Simulation summary

We ran r²SCAN on HfIr2LaTa [I-4m2, No. 119] and found that its avg. Bader charge (La) is 1.50 e, its avg. Bader charge (Hf) is 1.52 e, its avg. Bader charge (Ta) is 1.11 e and its avg. Bader charge (Ir) is -2.06 e.
When O7Rb2Ti3 [P21/m, No. 11] is calculated with r²SCAN, the avg. Bader charge (Rb) is 0.85 e, the avg. Bader charge (Ti) is 2.30 e and the avg. Bader charge (O) is -1.23 e.